DFT results

Formula; Space group; Theory; Result
Al2CaTeO6; C2/c, No. 15; r2SCAN meta-GGA; ΔHf -2.63 eV atom⁻¹
Mn4LiCs11O16; I-42m, No. 121; r2SCAN+U; "Bader partial charge averaged over Cs sites 0.85 e; Bader partial charge averaged over Li sites 0.91 e; Bader partial charge averaged over Mn sites 1.93 e; Bader partial charge averaged over O sites -1.13 e"